## Ag2S5Sr2Zr (C2/m), neutral vacancy on the silver sublattice (VAg), supercell of 30 atoms
r²SCAN results
mean outward shift of the defect site's first shell of neighbours: -0.056 Å
largest shift of a host atom: 0.219 Å

## CuScY (P4/nmm), neutral vacancy on the copper sublattice (VCu), supercell of 24 atoms
r²SCAN results
mean outward shift of the defect site's first shell of neighbours: -0.020 Å
largest shift of a host atom: 0.118 Å

## HgSe3TeZn3 (P3m1), neutral vacancy on the selenium sublattice (VSe) (site 3 of 3), supercell of 32 atoms
r²SCAN results
mean outward shift of the defect site's first shell of neighbours: -0.161 Å
largest shift of a host atom: 0.969 Å

## AuF12Sb2 (P-1), neutral vacancy on the fluorine sublattice (VF) (site 6 of 6), supercell of 30 atoms
rVV10 results
mean outward shift of the defect site's first shell of neighbours: 0.306 Å
largest shift of a host atom: 0.414 Å

## AlInMg3N4 (Cc), neutral vacancy on the nitrogen sublattice (VN) (next to 2 Al and 3 Mg), supercell of 36 atoms
r²SCAN results
mean outward shift of the defect site's first shell of neighbours: 0.157 Å
largest shift of a host atom: 0.357 Å

## Al2OTi6 (Fm-3m), neutral vacancy on the titanium sublattice (VTi), supercell of 36 atoms
r²SCAN results
mean outward shift of the defect site's first shell of neighbours: 0.079 Å
largest shift of a host atom: 0.079 Å

## Cu2TaZn3 (P4/mmm), neutral vacancy on the zinc sublattice (VZn) (14-fold site), supercell of 24 atoms
r²SCAN results
mean outward shift of the defect site's first shell of neighbours: -0.056 Å
largest shift of a host atom: 0.096 Å

## In2N6Sc3Y (P2/m), neutral scandium-on-indium antisite defect (ScIn), supercell of 24 atoms
r²SCAN results
mean outward shift of the defect site's first shell of neighbours: -0.046 Å
largest shift of a host atom: 0.076 Å